Computed values

1. orthorhombic ordered Mo<sub>0.25</sub>W<sub>0.75</sub>S<sub>2</sub> (space group Imm2, no. 44), [001] axis strained uniaxially by -1.2%: PBE+D3(BJ) energy difference ΔE with respect to the unstrained lattice 1.967 meV/atom, uniaxial stress σ (positive in tension) -2.914 GPa
2. hexagonal Nb<sub>2</sub>Ti<sub>7</sub> (space group P-6m2, no. 187), [0001] axis strained uniaxially by -1.6%: PET-OMat-S (machine-learned potential) energy difference ΔE with respect to the unstrained lattice 2.831 meV/atom, uniaxial stress σ (positive in tension) -3.133 GPa
3. orthorhombic CuMg<sub>2</sub> (space group Fddd, no. 70), [010] axis strained uniaxially by -1%: PET-OMat-S (machine-learned potential) energy difference ΔE with respect to the unstrained lattice 0.451 meV/atom, uniaxial stress σ (positive in tension) -0.807 GPa
4. monoclinic MoNb<sub>2</sub>ZrN<sub>4</sub> (space group P2/m, no. 10), [010] axis strained uniaxially by +1.6%: MACE-MPA-0 (machine-learned potential) energy difference ΔE with respect to the unstrained lattice 2.992 meV/atom, uniaxial stress σ (positive in tension) 5.302 GPa
5. hexagonal PtMn<sub>3</sub> (space group P6<sub>3</sub>/mmc, no. 194), [1-100] axis strained uniaxially by +4.5%: r2SCAN (remark: doubtful: it includes the strain energy of another functional's geometry) energy difference ΔE with respect to the unstrained lattice 10.33 meV/atom
6. tetragonal ordered Sc<sub>0.5</sub>Al<sub>0.5</sub>N (space group P4/mmm, no. 123), ε<sub>biax</sub> = +0.8% in the (100) plane: r2SCAN+D3(BJ) energy difference ΔE with respect to the unstrained lattice 2.230 meV/atom, avg. in-plane stress (+ = tension) 4.457 GPa
7. orthorhombic NbAlTe<sub>4</sub> (space group I222, no. 23), under +4.5% shear between [010] and [001]: optB88-vdW energy difference ΔE with respect to the unstrained lattice 1.751 meV/atom, σ<sub>shear</sub> 0.345 GPa
8. TaNbC2 (space group R-3m), +3.6% biaxial strain in the (0001) plane: MACE-MPA-0 (machine-learned potential) energy difference ΔE with respect to the unstrained lattice 50.83 meV/atom, avg. in-plane stress (+ = tension) 18.92 GPa
9. trigonal ZnCdMgO<sub>3</sub> (space group P3m1, no. 156), uniaxial strain ∥ [0001]: +4.5%, transverse dimensions constant: revPBE+D3 energy difference ΔE with respect to the unstrained lattice 16.28 meV/atom, uniaxial stress σ (positive in tension) 8.534 GPa
10. thortveitite-type In<sub>2</sub>Ge<sub>2</sub>O<sub>7</sub> (space group C2/m, no. 12), [001] axis strained uniaxially by +1.2%: MACE-MPA-0+D3(BJ) (machine-learned potential) energy difference ΔE with respect to the unstrained lattice 0.763 meV/atom, uniaxial stress σ (positive in tension) 1.554 GPa
11. cubic ordered Al<sub>0.75</sub>Ga<sub>0.25</sub>Bi (space group P-43m, no. 215), ε<sub>biax</sub> = +1% in the (001) plane: PBE energy difference ΔE with respect to the unstrained lattice 1.105 meV/atom, avg. in-plane stress (+ = tension) 0.549 GPa
12. NaMnH3 (space group Pm-3m), +1.5% biaxial strain in the (111) plane, other dimensions held: MS2 (remark: not the ground state; doubtful: it includes the strain energy of another functional's geometry) energy difference ΔE with respect to the unstrained lattice -0.905 meV/atom
13. CaCu5-type Co<sub>5</sub>La, ε<sub>biax</sub> = +1.2% in the (11-20) plane: PET-OMat-S (machine-learned potential) energy difference ΔE with respect to the unstrained lattice 0.453 meV/atom, avg. in-plane stress (+ = tension) 0.490 GPa
14. tetragonal TiBaO<sub>3</sub> (space group P4mm, no. 99), (110) biaxial strain, ε<sub>∥</sub> = +1.6%, ε<sub>⊥</sub> = 0: PET-OMat-S+D3(BJ) (machine-learned potential) energy difference ΔE with respect to the unstrained lattice 5.864 meV/atom, avg. in-plane stress (+ = tension) 4.282 GPa
15. MgZn4S5 (space group R3m), -3.6% uniaxial strain along [11-20], other dimensions held: PBEsol energy difference ΔE with respect to the unstrained lattice 10.37 meV/atom, uniaxial stress σ (positive in tension) -4.519 GPa
16. trigonal Al<sub>3</sub>Ga<sub>3</sub>N<sub>5</sub>P (space group P3m1, no. 156), [1-100] axis strained uniaxially by -0.5%: PET-MAD-S 1.6 (machine-learned potential) energy difference ΔE with respect to the unstrained lattice 0.203 meV/atom, uniaxial stress σ (positive in tension) -1.096 GPa
17. In3GaPSb3 (space group Pmm2), +0.75% biaxial strain in the (001) plane: PBEsol energy difference ΔE with respect to the unstrained lattice 0.746 meV/atom, avg. in-plane stress (+ = tension) 0.514 GPa
18. tetragonal TaScBa<sub>2</sub>O<sub>6</sub> (space group P4/mmm, no. 123), ε<sub>biax</sub> = +0.5% in the (110) plane: PET-OMat-S (machine-learned potential) energy difference ΔE with respect to the unstrained lattice 0.623 meV/atom, avg. in-plane stress (+ = tension) 1.370 GPa
19. orthorhombic ordered Mg<sub>0.25</sub>Zn<sub>0.5</sub>Hg<sub>0.25</sub>Se (space group Pmm2, no. 25), ε<sub>biax</sub> = -0.5% in the (001) plane: MACE-MPA-0 (machine-learned potential) energy difference ΔE with respect to the unstrained lattice 0.203 meV/atom, avg. in-plane stress (+ = tension) -0.250 GPa
20. GeSi2N4 (space group Pm), -3% uniaxial strain along [001], other dimensions held: PBE (remark: doubtful) energy difference ΔE with respect to the unstrained lattice 11.61 meV/atom
21. tetragonal PdPt<sub>3</sub>Fe<sub>12</sub> (space group I4/mmm, no. 139), [001] axis strained uniaxially by -1%: EAM (force field) energy difference ΔE with respect to the unstrained lattice 0.096 meV/atom, uniaxial stress σ (positive in tension) -0.218 GPa
22. Mo4STe7 (space group Cm), +1% biaxial strain in the (001) plane: rev-vdW-DF2 energy difference ΔE with respect to the unstrained lattice 1.212 meV/atom, avg. in-plane stress (+ = tension) 0.868 GPa
23. GaSe, two-dimensional structure, in-plane uniaxial ε = +3%, ⊥ shortest lattice translation, other dimensions kept constant: PBE+D3 energy difference ΔE with respect to the unstrained lattice 6.156 meV/atom, uniaxial stress as force per unit width (positive for tension) 2.037 N/m
24. rhombohedral Li<sub>2</sub>Sb<sub>2</sub>O<sub>3</sub>Te<sub>3</sub> (space group R3, no. 146), [0001] axis strained uniaxially by -1%: PET-OMat-S (machine-learned potential) energy difference ΔE with respect to the unstrained lattice 0.418 meV/atom, uniaxial stress σ (positive in tension) -0.623 GPa